Computed values

crystal, space group, system, theory, remark, result
Cu2Rh4Zr5Hf, I4mm, +3% biaxial strain in the (110) plane, HISS, -, theoretical band-gap energy 0.0 eV
CaNbO3, Imma, -, MACE-MPA-0 (machine-learned potential), -, formation enthalpy -2.9 eV/atom
GaInTi4, C2/m, -, r²SCAN, doubtful: it relaxed to a cell whose proportions differ from the given one's by over 8%, formation enthalpy -0.3 eV/atom
TaBa2ScO6, Amm2, -, SCAN, doubtful: it includes the strain energy of another functional's geometry, formation enthalpy -3.5 eV/atom